Computed values

r2SCAN meta-GGA gives an O atom (bonded to 1 In and 2 Ga; 2.51 Å from the defect) (the lower in coupling of 2 such) at interstitial H (charge -1; as H on metal; nearest metals Ga at 1.6 Å, In at 1.9 Å, Ga at 2.7 Å, In at 2.9 Å and Ga at 3.0 Å) in a-In-Ga-O (cation ratio In:Ga = 1:1) (remark: such values missed their lab check; a learned potential made the glass; usually not the lowest form at this charge) a nuclear quadrupole coupling constant C_Q of ¹⁷O of 4.86 MHz and an asymmetry parameter η of the electric field gradient tensor of 0.24.